DFT results

| Crystal | Symmetry | Method | Calculated direct band gap [eV] |
|---|---|---|---|
| NaMg4LaBi4 intermetallic | P2/m | BLYP+D3 | 0.560 |